Computed values

PBE+D3(BJ) predicts that a 2D slab of ordered Mg0.5Cd0.5ClBr (Cm) (1 ML) has a cleaving energy of 0.19 J/m2.
PBE+D3(BJ) predicts that a 2D slab of ordered Cd0.5Zn0.5Cl2 (C2/m) (2-layer) has a cleaving energy of 0.20 J/m2.
rev-vdW-DF2 predicts that a 2D slab of chromium phosphorus tetrasulfide (C2/m) (2-layer) has a cleaving energy of 0.31 J/m2.
PBE+D3(BJ) gives a 2D slab of Hf2ZrS2Se4 (Cm) (1 ML) a cleaving energy of 0.41 J/m2.
rev-vdW-DF2 gives a 2D slab of Sc2Ge2S5 (P-3m1) (1 ML) a cleaving energy of 0.29 J/m2.
PBE+D3 predicts that a sheet of Sr2CuO2I2 (I4/mmm) (1 layer) has a cleaving energy of 0.30 J/m2.
PBE+D3(BJ) gives a sheet of Ga3Te2Se (Cm) (1 layer) a cleaving energy of 0.32 J/m2.
PET-MAD-S 1.6+D3(BJ) (machine-learned potential) predicts that a 2D slab of ordered MoS1.5Te0.5 (P2_1/m) (1 ML) has a cleaving energy of 0.41 J/m2.
MACE-MPA-0+D3(BJ) (machine-learned potential) predicts that a sheet of Sb2SeTe2 (R3m) (2 layers) has a cleaving energy of 0.51 J/m2.
PBE+D3(BJ) predicts that a 2D slab of TiSnS4 (P2/m) (1 ML) has a cleaving energy of 0.40 J/m2.
r2SCAN+D3(BJ) predicts that a sheet of BiSbTe3 (P2/m) (1 layer) has a cleaving energy of 0.32 J/m2.
PBE+D3(BJ) predicts that a 2D slab of HAlO2 (Cmc2_1) (1 ML) has a cleaving energy of 1.09 J/m2.
PBE+D3(BJ) gives a 2D slab of rhombohedral zinc thioindate (R3m) (2-layer) a cleaving energy of 0.67 J/m2.
PBEsol+D3(BJ) predicts that a 2D slab of ordered WS1.5Se0.5 (C2/m) (2-layer) has a cleaving energy of 0.92 J/m2.
MACE-MPA-0+D3(BJ) (machine-learned potential) gives a 2D slab of rhombohedral tungsten(IV) sulfide (2-layer) a cleaving energy of 0.48 J/m2.
PBEsol+D3(BJ) gives a sheet of rhombohedral Bi2Se3 (R-3m) (1 layer) a cleaving energy of 0.76 J/m2.
DFT (LDA) gives a sheet of TiS2 (P-3m1) (1 layer) a cleaving energy of 0.40 J/m2.
PET-OMat-S+D3(BJ) (machine-learned potential) predicts that a 2D slab of antimony(III) bromide (C2/m) (2-layer) has a cleaving energy of 0.18 J/m2.
DFT (LDA) predicts that a 2D slab of PbSnO2 (P4mm) (2-layer) has a cleaving energy of 0.60 J/m2.
SevenNet-l3i5+D3(BJ) (machine-learned potential) predicts that a 2D slab of ordered Hf0.6Zr0.4S2 (C2/m) (2-layer) has a cleaving energy of 0.40 J/m2.
PET-MAD-S 1.6+D3(BJ) (machine-learned potential) gives a 2D slab of SnSSe (P6_3mc) (1 ML) a cleaving energy of 0.30 J/m2.
PET-OMAD-S+D3(BJ) (machine-learned potential) gives a sheet of 3R-MoSSe (R3m) (1 layer) a cleaving energy of 0.91 J/m2.
SevenNet-0+D3(BJ) (machine-learned potential) predicts that a 2D slab of tetragonal bismuth(III) oxychloride (2-layer) has a cleaving energy of 0.42 J/m2.
rVV10 predicts that a 2D slab of ordered GaTe0.5Se0.5 (R3m) (3-layer) has a cleaving energy of 0.35 J/m2.
PBE+D3(BJ) predicts that a 2D slab of ordered Hf0.5Zr0.5AsBr (P2/m) (1 ML) has a cleaving energy of 0.45 J/m2.
DFT (LDA) predicts that a 2D slab of TiSnF8 (Cmmm) (1 ML) has a cleaving energy of 0.50 J/m2.
DFT (LDA) predicts that a 2D slab of MgAu2SiS4 (Pmn2_1) (2-layer) (remark: doubtful: it includes the strain energy of another functional's geometry) has a cleaving energy of 0.42 J/m2.
PBE+D3(BJ) gives a 2D slab of 1T-stannic selenide (1 ML) a cleaving energy of 0.36 J/m2.
MACE-MPA-0+D3(BJ) (machine-learned potential) predicts that a 2D slab of Mo3SSe3Te2 (Cm) (2-layer) has a cleaving energy of 0.50 J/m2.
r2SCAN+D3(BJ) predicts that a 2D slab of 1T-titanium(IV) selenide (2-layer) has a cleaving energy of 0.43 J/m2.
PET-MAD-S 1.6+D3(BJ) (machine-learned potential) gives a 2D slab of ordered SnS1.5Se0.5 (Cm) (2-layer) a cleaving energy of 0.31 J/m2.
PBE+D3(BJ) predicts that a 2D slab of ordered MoSe0.5Te1.5 (Pm) (2-layer) has a cleaving energy of 0.57 J/m2.